Calculated properties

Q: What does r²SCAN with half a core hole give for the O atom (of those within 4 Å) whose 1s level changes most at an O vacancy (charge 0) in amorphous In-Zn oxide (In:Zn = 5:1) (remark: such values missed their lab check; a learned potential made the glass; most sites may ionize in a larger cell; some sites aren't minima in HSE06; some sites include a lasting rearrangement of the glass)?
A: The change in centroid energy of an atom's O K-edge absorption on introducing the defect, averaged over the 8 sites with a first coordination shell of 3 In and 1 Zn is -0.12 eV and the O K-edge NEXAFS centroid shift from the defect-free reference at the same atom, averaged over 4 sites with 4 In nearest neighbors is -0.44 eV.